With GGA-PBEsol, we obtain for triclinic MnCuPO5 (space group P-1, triclinic) a calculated E_g of 0.00 eV.

With LDA, we obtain for tetragonal intermetallic PdIn5 (space group P4/mmm, tetragonal) a DOS near E_F (about ±0.2 eV) of 0.367 states/eV per atom.

Calculations on orthorhombic yttrium iron carbide (YFeC2) (space group Amm2, orthorhombic) with SevenNet-0 (machine-learned potential) yield a frequency of the lowest Γ-point optical mode (negative values denote imaginary frequencies) of 163.8 cm-1.

Calculations on cubic strontium platinum fluoride (SrPtF6) (space group Fm-3m, cubic) ((001) in-plane biaxial strain of +3%) with HSE (remark: doubtful) yield a m_h* (harmonic average over directions) of 7.039 m_0.

Calculations on stannite-type HgCu2GeS4 (uniaxial strain ∥ [100]: -1%) with PBEsol+SOC yield an energy relative to the unstrained structure of 0.298 meV per atom and a uniaxial stress σ (positive in tension) of -0.489 GPa.

Calculations on tetragonal intermetallic RuCoCuAl (space group P4mm, tetragonal) ([001]–[110] shear strain: +3%) with MACE-MPA-0 (machine-learned potential) yield an energy relative to the unstrained structure of 4.379 meV per atom and a shear stress of 3.746 GPa.

With WC, we obtain for Ba4PbSeI2 (space group P2/m) (-3% biaxial strain in the (001) plane) an energy relative to the unstrained structure of 7.921 meV per atom and a mean in-plane stress σ_∥ (positive = tensile) of -1.049 GPa.

Calculations on Cd3ZnS4 (space group P-43m) with PET-MAD-S 1.6 (machine-learned potential) yield a V/N of 23.8 Å³ per atom.

With r²SCAN, we obtain for tetragonal intermetallic Nb8Tl (space group I4/mmm, tetragonal) a V/N of 18.6 Å³ per atom.

With MACE-MPA-0 (machine-learned potential), we obtain for rhombohedral strontium iridium germanide (Sr2IrGe) (space group R3m, rhombohedral) a second-order elastic constant C44 of 6.14 GPa and a Poisson's ratio (Voigt–Reuss–Hill average) of 0.334.

Calculations on hexagonal strontium gallium phosphide (SrGa2P2) (space group P63/mmc, hexagonal) (lattice fixed to that of SrAl2P2) with SCAN0 yield an onset energy of strong light absorption (abs. coeff. 10/μm) of 3.208 eV, a power reflection coefficient at 589 nm of 29.45 %, a real refractive index (589 nm) of 3.373, an extinction coefficient k at 589 nm of 0.058, a real refractive index (193 nm) of 1.761 and an extinction coefficient k at 193 nm of 2.488.

Calculations on Li2TiCl6 (space group P-31m) with r²SCAN-L (remark: doubtful: it includes the strain energy of another functional's geometry) yield a formation energy from the elements of -1.87 eV atom⁻¹.